HSE06 gives TiVWC₃ (P6̄, no. 174) a volume per atom of 10.1 Å³/atom.
r2SCAN+rVV10+SOC gives Au₂PSe₄ (I4̄2m, no. 121) a N(E) within ~0.2 eV of EF of 0.650 states/eV per atom.
r²SCAN predicts that rhombohedral KNbO3 (R3m) has a max. Γ phonon freq. (computed cell) of 902.2 cm⁻¹.
PBEsol gives Ba3Fe2PbSe9 (P-3m1) a crystallographic density Dx of 5.939 g cm⁻³, an average distance from each atom to its closest neighbor of 2.628 Å, a lattice parameter along the a axis of 6.706 Å, a length of lattice vector c of 10.35 Å and a mean first-shell distance ⟨R⟩ for the Se site of 2.437 Å.
BLYP gives CsInBr2 (R-3m) (+2.25% biaxial strain in the (0001) plane) a calculated E_gap of 2.82 eV.
r²SCAN gives SrBaZnN2 (I4mm) a calculated minimum direct energy gap of 1.045 eV.
PBEsol gives CoSi (Pnma, no. 62) a N(E) within ~0.4 eV of EF of 0.546 states/eV per atom.
RPA@r2SCAN predicts that SnAlKO₄ (I4̄, no. 82) has an E_form of -2.31 eV per atom.
DD-r2SCANH gives OF₂ (I4₁/amd, no. 141) (at 1 GPa) a calculated minimum direct energy gap of 11.61 eV.
MACE-MPA-0 (machine-learned potential) gives W₃TiCN₃ (Amm2, no. 38) a volume per atom of 9.9 Å³/atom.
rVV10 predicts that Sr2SI2 (P-3m1) has an electron effective mass m* of 0.57 mₑ.
SevenNet-0 (machine-learned potential) gives AlSiS₃ (P3̄1m, no. 162) a bulk modulus B0 of 61 GPa.